Calculated properties

MgGe2 (R-3m)
functional: DFT (PBEsol)
elastic Debye temperature: 302.8 K

RbNaMg$_2$P$_2$ (P4mm, #99)
functional: DFT (PBEsol)
elastic Debye temperature: 288.6 K

TaTi$_3$Si$_4$ (Pmm2, #25)
functional: DFT (PBEsol)
elastic Debye temperature: 524.1 K

InGa$_2$Al$_2$P$_5$ (Imm2, #44)
functional: PET-MAD-S 1.6 (machine-learned potential)
elastic Debye temperature: 417.4 K